Calculations on Sb4N6O (Pnnm) with r²SCAN yield a hole effective mass mh* harmonically averaged over directions of 4.431 m_e.